Simulation summary

Formula  System  Functional  Remark  Result
bond-breaking step that turns adsorbed BBB into adsorbed B2 plus boron adatom on Co/Si-terminated CoSi(100)  -  r2SCAN+rVV10//rev-vdW-DF2  not checked against measurements; the surface itself rearranges; an adsorbed atom has sunk below the surface; the slab's lower magnetic state isn't used  reaction energy at infinite separation of the adsorbed species 0.28 eV
H-passivated Si(110) surface with one H bonded to each top-layer Si  band of the Si-H stretch of SiH bonded to three Si (5 modes per cell) at the reacting site before the step Si-H* + MoO2Cl2 → Si-MoO2Cl* + HCl, cell area 1.3 nm²  r2SCAN+rVV10  not checked against measurements; this method's intensities are noisy on Si and Ge, and weak ones by twofold or more  IR intensity per cell with the field normal to the surface 50 km/mol